Simulation summary

- monoclinic CoCu<sub>2</sub>Al<sub>4</sub>(010) (#8), 4.1 Å film: DFT-PBEsol density of states within about 0.2 eV of the Fermi level 0.538 states/eV per atom, largest spin moment on one atom 1.388 μB